DFT results

1. gas-phase ligand exchange Ir(MeCp)(cod) + AlH3 → IrH(cod) + AlH2(MeCp), cod: 1,5-cyclooctadiene: ωB97X-D3(BJ) reaction entropy ΔSr (298 K, 1 bar) 58.6 J/(mol K), zero-point energy difference (products minus reactants) 3.2 kJ/mol
2. dissociation of adsorbed CHCHCHCO into adsorbed CHCHCHC and O on Cu(111): rev-vdW-DF2 breaking C-O bond distance at the TS 2.11 Å, imaginary frequency of the transition state (magnitude, rigid slab) 301 1/cm, net adsorbate charge at the transition state from Bader analysis -1.49 e, ZPE correction to Ea,fwd -0.06 eV
3. S + W system (two neutral atoms in free space), lowest electronic state found, relative to the separate atoms: scalar-relativistic PBE0 (remark: not checked against measurements; lacks spin-orbit coupling, which matters here) interatomic potential energy U(r) at r = 1.5 Å 8.475 eV, interatomic potential energy U(r) at r = 1.6 Å 2.881 eV, interatomic potential energy U(r) at r = 1.8 Å -2.741 eV, interatomic potential energy U(r) at r = 2 Å -4.296 eV
4. AlN [P63mc], Sn on Al's site at the prismatic stacking fault on (11-20), with a shift of 1/2[1-101], charge +1: r²SCAN net atomic charge of Sn from Bader analysis, site nearest the fault plane 2.02 e, shortest interatomic distance from Sn at the site adjacent to the fault plane (closest site) 2.003 Å, Q_Bader(Sn), far from the fault 2.06 e, dNN(Sn) far from the fault 2.028 Å